orthorhombic HMnNiO3 (Cmc21), neutral lithium at an interstitial site, 24-atom supercell / r2SCAN0 / computed widest gap near the Fermi level 1.327 eV / net spin moment of the cell 0.997 μB / largest spin moment on one atom 4.490 μB
Hf4NiGe (I422) / DFT (LDA) / density of states within about 0.4 eV of the Fermi level 1.086 states/eV per atom
monoclinic CaSc2Zn9 (C2/m), substitutional aluminum on the zinc site (site 2 of 3), sublattice concentration 1/27 / r2SCAN+SOC / density of states within about 0.4 eV of the Fermi level 0.515 states/eV per atom
tetragonal V5Se4 (I4/m), (110) surface plane, 13.0 Å thick / DFT-r2SCAN / work function 3.89 eV
tetragonal MnPt4PdAs (P4/mmm), substitutional molybdenum on the manganese site, sublattice concentration 1/4 / DFT-PBEsol / density of states within about 0.4 eV of the Fermi level 0.451 states/eV per atom / spin polarisation near the Fermi level 8.47 % / net spin moment of the cell 14.78 μB / largest spin moment on one atom 4.082 μB
hexagonal ScZrSnC (P63mc), (11-20) surface plane, 8.3 Å thick / r2SCAN+SOC (remark: doubtful: it includes the strain energy of another functional's geometry) / surface energy 1.87 J/m²
orthorhombic WPt (Amm2), substitutional iridium on the platinum site (next to 4 Pt and 8 W), sublattice concentration 1/18 / MACE-MPA-0 (machine-learned potential) / substitution energy 0.01 eV
cubic MgScNiCu (F-43m), (110) surface plane, 6.6 Å thick / DFT-r2SCAN / work function 3.78 eV
IrNi2 (I4/mmm) / DFT-PBEsol / density of states within about 0.2 eV of the Fermi level 1.752 states/eV per atom / mean Fermi velocity 2.874 10⁵ m/s
orthorhombic Ni5CuGe2 (Pbam), substitutional bismuth on the germanium site, sublattice concentration 1/8 / DFT-PBEsol / substitution energy 2.27 eV
monoclinic WRu2 (C2/c) / SOGGA / density of states within about 0.4 eV of the Fermi level 0.811 states/eV per atom
Sr2AgPdNi2Au6 (C2) / DFT-PBEsol / volume 19.0 Å³ per atom